Calculated properties

rev-vdW-DF2//r2SCAN+rVV10 predicts that tricarbonyl(trimethylenemethane)ruthenium adsorbed on a full inhibitor layer of pyrrole (bound by pyrrole → C4H4N* + ½ H2; 3.9 per nm²), less one molecule per cell, on bare TiN(100) slab (A = 1.78 nm² per cell) (remark: not checked against measurements; the inhibitors move aside, over an unknown barrier) has an E_ads of the molecule (negative = bound) of -0.85 eV.
optB88-vdW//r2SCAN+rVV10 predicts that tricarbonyl(trimethylenemethane)ruthenium adsorbed on a full inhibitor layer of 2,2,6,6-tetramethyl-3,5-heptanedione (enol) (bound by Hthd → C11H19O2* + ½ H2; 1.9 per nm²), less one molecule per cell, on bare Ru(0001) (1.57 nm² cell) (remark: not checked against measurements) has an E_ads of the molecule (negative = bound) of -1.19 eV.
HSE06-D3(BJ)//r2SCAN+rVV10 gives HfI4 adsorbed on a full inhibitor layer of butylphosphonic acid (bound by BuPO3H2 + OH* → PC4H10O3* + H2O; 3.4 per nm²) on amorphous SiO2 with 4.1 OH per nm² (1.45 nm² cell) (remark: not checked against measurements; one patch of a glass that a learned potential made; the slab has a lower form) an E_ads of the molecule (negative = bound) of -2.02 eV.
rev-vdW-DF2//r2SCAN+rVV10 gives bis(ethylcyclopentadienyl)ruthenium adsorbed on a full inhibitor layer of ethanol (bound by EtOH → C2H5O* + ½ H2; 4.7 per nm²), less one molecule per cell, on bare Cu(111) surface (A = 1.48 nm² per cell) (remark: not checked against measurements) an E_ads of the molecule (negative = bound) of -0.64 eV.
optB88-vdW//r2SCAN+rVV10 predicts that dicarbonyl(methylcyclopentadienyl)(nitrosyl)molybdenum adsorbed on a full inhibitor layer of aniline (bound by aniline → C6H6N* + ½ H2; 2.0 per nm²), less one molecule per cell, on bare W(110) surface (A = 1.48 nm² per cell) (remark: not checked against measurements; the adsorbed molecule has taken so much charge that it has all but reacted) has an E_ads of the molecule (negative = bound) of -5.44 eV.
r2SCAN+rVV10 predicts that tricarbonyl(trimethylenemethane)ruthenium adsorbed on amorphous Ta2O5 with 4.7 OH per nm² (1.27 nm² cell) (remark: not checked against measurements; one patch of a glass that a learned potential made; the slab has a lower form) has an E_ads of the molecule (negative = bound) of -0.96 eV.
rev-vdW-DF2//r2SCAN+rVV10 gives tricarbonyl(trimethylenemethane)ruthenium adsorbed on a full inhibitor layer of acetic acid (bound by AcOH → C2H3O2* + H*; 3.2 per nm²), less one molecule per cell, on bare TiSi2(001) in the C54 phase (A = 1.57 nm² per cell) (remark: not checked against measurements; its electronic state is in doubt; the slab has a lower form) an E_ads of the molecule (negative = bound) of -0.60 eV.
r2SCAN+rVV10 gives aniline adsorbed on a-HfO2 with 6.7 F/nm² (A = 1.19 nm² per cell) (remark: not checked against measurements; includes a rearrangement of the surface; one patch of a glass that a learned potential made; the slab has a lower form) an E_ads of the molecule (negative = bound) of -1.55 eV.
optB88-vdW//r2SCAN+rVV10 gives tricarbonyl(1,3-cyclohexadiene)ruthenium adsorbed on a-TiO2 with an OH site density of 4.1 sites/nm² (A = 1.46 nm² per cell) (remark: not checked against measurements; one patch of a glass that a learned potential made) an E_ads of the molecule (negative = bound) of -1.12 eV.
rev-vdW-DF2//r2SCAN+rVV10 predicts that Mo(C6H6)2 adsorbed on a full inhibitor layer of butanethiol (bound by BuSH → C4H9S* + ½ H2; 5.9 per nm²) on bare Mo(110) surface (A = 1.54 nm² per cell) (remark: not checked against measurements; a structure isn't fully relaxed) has an E_ads of the molecule (negative = bound) of -0.25 eV.
r2SCAN+rVV10 predicts that bis(ethylbenzene)molybdenum adsorbed on a-Al2O3 with an OH site density of 7.2 sites/nm² (A = 2.22 nm² per cell) (remark: not checked against measurements; one patch of a glass that a learned potential made; the slab has a lower form) has an E_ads of the molecule (negative = bound) of -1.14 eV.
r2SCAN+rVV10 predicts that SiH3Cl adsorbed on amorphous Si3N4 film surface with NH2 and NH site densities of 4.3 and 4.3 nm⁻², respectively (A = 1.16 nm² per cell) (remark: not checked against measurements; one patch of a glass that a learned potential made; the slab has a lower form) has an E_ads of the molecule (negative = bound) of -0.85 eV.
HSE06-D3(BJ)//r2SCAN+rVV10 gives bis(ethylcyclopentadienyl)ruthenium adsorbed on a full inhibitor layer of (dimethylamino)trimethylsilane (bound by SiMe3(NMe2) + H* → SiC3H9* + C2H7N; 3.4 per nm²) on Si(100)-(2×1), with one OH and one H on each dimer, and every OH on the same side of the row (1.18 nm² cell) (remark: not checked against measurements; crowded by its periodic images) an E_ads of the molecule (negative = bound) of -0.68 eV.
optB88-vdW//r2SCAN+rVV10 gives H2O adsorbed on a full inhibitor layer of acetic acid (bound by AcOH + OH* → C2H3O2* + H2O; 4.5 per nm²) on hydroxylated monoclinic ZrO2(-111) with 4.5 bridging OH nm⁻² (A = 1.33 nm² per cell) (remark: r2SCAN+rVV10 missed its lab check on layers' densities and losses) an E_ads of the molecule (negative = bound) of -1.17 eV.
ωB97M-V//r2SCAN+rVV10 gives aniline adsorbed on AlN(0001), with NH2 on three in four of the top Al atoms and NH3 on the rest (1.00 nm² cell) (remark: not checked against measurements; the polar slab has an unscreened field) an E_ads of the molecule (negative = bound) of -0.73 eV.
HSE06-D3(BJ)//r2SCAN+rVV10 gives bis(ethylcyclopentadienyl)ruthenium adsorbed on a full inhibitor layer of butylphosphonic acid (bound by BuPO3H2 + OH* → PC4H10O3* + H2O; 5.6 per nm²) on Cu2O(100) with 5.6 bridging OH per nm² (a model of copper's native oxide) (1.43 nm² cell) (remark: not checked against measurements; crowded by its periodic images) an E_ads of the molecule (negative = bound) of -0.52 eV.